When orthorhombic PtRb2S2 (No. 71) (fixed K2PtS2 cell) is calculated with WC, the calculated band gap is 1.12 eV.